| Compound | Symmetry | System | Theory | Remark | Hf-177 isotropic HFCC [MHz] | b(¹⁷⁷Hf) in A∥ = a + 2b [MHz] |
|---|---|---|---|---|---|---|
| monoclinic HfO<sub>2</sub> | #14 | substitutional F impurity at the O site (F<sub>O</sub>), charge 0, spin 1/2, on the O site with 3 Hf at a mean 2.08 Å, about C1 symmetry, nucleus: Hf with 7 O at 2.06 to 2.28 Å, 3.27 Å from the atom with the most spin | r²SCAN on HSE06 geometries | hardly checked against measurements for such a metal; the orbital term is left out, and may be large; the isotropic part lacks core polarization | -10.8 | 1.97 |